Calculated properties

compound  symmetry  case  functional  remark  result
Pt2YMg  Fm-3m, cubic  Y_Pt (q = 0) defect, 32-atom cell, μi = μi(pure element)  BEEF-vdW  doubtful: it includes the strain energy of another functional's geometry  energy of formation 2.65 eV
RuCeAsO(100) surface  P4/nmm, tetragonal  film 4.1 angstroms in thickness  DFT (r2SCAN)  doubtful  work function 4.20 eV